Calculations on K2NaP (space group P63mc) with SevenNet-0 (machine-learned potential) (remark: doubtful: the cell and its end members may not have kept one structure) yield an energy of mixing from Na3P and K3P in the P63/mmc structure of 40.95 meV/atom.